{"compound": "HgCu2SiS2Te2", "space_group": "Fmm2", "method": "LDA", "remark": "doubtful: it includes the strain energy of another functional's geometry", "energy of formation [eV/atom]": -0.24}
{"compound": "NiCuMg2Ge2", "space_group": "Ibam", "method": "r2SCAN+rVV10", "energy of formation [eV/atom]": -0.26}
{"compound": "Ag8Sb", "space_group": "I4/mmm", "method": "r2SCAN+SOC", "remark": "doubtful: it includes the strain energy of another functional's geometry", "energy of formation [eV/atom]": 0.03}
{"compound": "Zr2Ti4MoN7", "space_group": "C2/m", "method": "AM05", "remark": "doubtful: it includes the strain energy of another functional's geometry", "energy of formation [eV/atom]": -1.79}
{"compound": "Nb2Rh2AsP", "space_group": "P21/m", "method": "optB86b-vdW", "remark": "doubtful: it includes the strain energy of another functional's geometry", "energy of formation [eV/atom]": -0.73}
{"compound": "In3Sr2Ba", "space_group": "P4/mmm", "method": "optB88-vdW", "remark": "doubtful: it includes the strain energy of another functional's geometry", "energy of formation [eV/atom]": -0.50}
{"compound": "InAu5Cu3", "space_group": "Cm", "method": "PET-MAD-S 1.6 (machine-learned potential)", "energy of formation [eV/atom]": -0.04}
{"compound": "Zn2Au2Sr", "space_group": "I4/mmm", "method": "OFR2", "remark": "doubtful: it includes the strain energy of another functional's geometry", "energy of formation [eV/atom]": -0.52}